{"formula": "BaSrAu3", "sg": "Amm2", "xc": "r²SCAN", "mean nearest-neighbour (NN) distance of strontium for a coordination number of 7 [Å]": 3.349}